Calculated properties

Crystal & Space group & Case & Theory & Remark & Defect formation energy [eV] \\
\hline
Cd2HfSnO6 & R3 & neutral Li interstitial, 30-atom cell, from the pure elements & PBEsol & - & 0.33 \\
Ti5WMn4 & P4/mmm & neutral Mn-on-W antisite, 40-atom cell, from the pure elements & PET-OMat-S (machine-learned potential) & - & -0.42 \\
Pt6Mg2B & P4/mmm, No. 123 & neutral antisite Pt on the Mg sublattice (PtMg), 36-atom cell, from the pure elements & HSE06 & doubtful: it includes the strain energy of another functional's geometry & 3.42 \\
NbTa2K3O9 & Cmmm, No. 65 & neutral F interstitial defect (F_i), 30-atom cell, from the pure elements & r2SCAN+rVV10 & doubtful: the cell isn't fully relaxed & 0.77 \\
NiPt5Ge3 & Cm, No. 8 & neutral antisite Ge on the Pt sublattice (GePt) (site 3 of 3), 27-atom cell, from the pure elements & PET-MAD-S 1.6 (machine-learned potential) & - & 1.65 \\
AuPd14Sc & P4/mmm, No. 123 & neutral Pd vacancy (VPd) (site 2 of 5), 32-atom cell, from the pure elements & r2SCAN+SOC & doubtful: it includes the strain energy of another functional's geometry & 0.97 \\
Hf4Se5Te3 & Pm, No. 6 & neutral Te self-interstitial (Te_i), 24-atom cell, from the pure elements & r2SCAN+D3(BJ) & - & 2.71 \\
WCr4 & I4/m & neutral O interstitial, 25-atom cell, W-rich & PBEsol & - & -0.86 \\